Calculated properties

Calculations on In₄IrBa [Pmma] with DFT (r2SCAN) yield a density of 8.52 g/cm³, an energy above competing phases of 2 meV/atom, a cohesive energy of 3.61 eV/atom and a states at Fermi level of 0.29 per eV per atom. Calculations on Ba₂Si [Fm3̄m] with hybrid DFT (HSE06) yield a computed band gap of 0.4 eV. Calculations on Al₂Bi₂SrO₇ [C2/m] with DFT (r2SCAN) yield a static permittivity of 32. Calculations on Ti2Al6SiC [R-3m] with DFT (r2SCAN) yield a density of 3.25 g/cm³, an energy above competing phases of 209 meV/atom, a cohesive energy of 4.52 eV/atom and a states at Fermi level of 0.44 per eV per atom. With DFT (r2SCAN), we obtain for HfSe₂Cl₂ [C2/m] an electronic permittivity of 5.59. With DFT (r2SCAN), we obtain for Nb₂TiGeC₂ [P6₃/mmc] a volume of 13 Å³ per atom. With r²SCAN+rVV10, we obtain for Li3PS4 [I-43m] a density-of-states mass of the electrons of 0.62 mₑ, an electron mass in the lightest direction of 0.63 mₑ, an electron mass in the heaviest direction of 0.63 mₑ, an electrons' distance to the next band at their edge of 2.11 eV, a density-of-states mass of the holes of 2.05 mₑ and a hole mass in the lightest direction of 1.06 mₑ. Calculations on GaZnON [P3m1] with DFT (r2SCAN) yield a density of 5.93 g/cm³, an energy above competing phases of -9 meV/atom and a cohesive energy of 4.14 eV/atom. With rev-vdW-DF2, we obtain for InCl3 [C2/m] an energy of formation of -1.3 eV per atom. In the lab, it shows a formation enthalpy of -128.4 kcal/mol (298 K). Calculations on AlTh₂H₅ [I4/mcm] with r²SCAN+rVV10 yield a highest plasma frequency of 2.59 eV and a ratio of the highest to the middle plasma frequency of 1.0. Calculations on HgBa₂TeF₄ [P3m1] with rev-vdW-DF2 yield a density of 5.70 g/cm³ and an energy above competing phases of 117 meV/atom. With optB86b-vdW, we obtain for Ir₂BaP₂ [I4/mmm] a net moment of 0.0 μB per atom.